DFT results

1. ZrTa2C3 (space group I4/mmm, #139), neutral C vacancy (next to 2 Ta and 4 Zr), 30-atom supercell: DFT-r2SCAN density of states within about 0.4 eV of the Fermi level 0.284 states/eV per atom
2. MgNi2Al (space group Fm-3m, #225): DFT (LDA) density of states within about 0.4 eV of the Fermi level 0.544 states/eV per atom
3. Y8SiBi3Te4 (space group R-3m, #166), neutral Te vacancy (site 1 of 2), 32-atom supercell: MS1 density of states within about 0.4 eV of the Fermi level 0.427 states/eV per atom
4. SrCo2C2 (space group I4/mmm, #139), substitutional Mn on the Co site, sublattice concentration 1/10: DFT-HSE06 density of states within about 0.4 eV of the Fermi level 0.194 states/eV per atom
5. SrPdIn (space group P-6m2, #187), neutral Sr vacancy, 36-atom supercell: DFT-r2SCAN density of states within about 0.4 eV of the Fermi level 0.588 states/eV per atom
6. TiV3C2P2 (space group P3m1, #156), substitutional Se on the P site (next to 3 Ti and 3 V), sublattice concentration 1/8: rev-vdW-DF2 density of states within about 0.4 eV of the Fermi level 0.433 states/eV per atom
7. inverse Heusler Mn2CoGe (space group F-43m, #216), substitutional Zn on the Ge site, sublattice concentration 1/8: DFT-PBEsol (remark: doubtful) density of states within about 0.4 eV of the Fermi level 0.770 states/eV per atom, spin polarisation near the Fermi level 55.34 %, net spin moment of the cell 22.01 μB, largest spin moment on one atom 2.626 μB
8. RuIr2Co (space group I-4m2, #119), neutral Ir vacancy (site 1 of 2), 32-atom supercell: DFT-PBEsol density of states within about 0.4 eV of the Fermi level 1.321 states/eV per atom, spin polarisation near the Fermi level 0.45 %, net spin moment of the cell 0.609 μB, largest spin moment on one atom 0.529 μB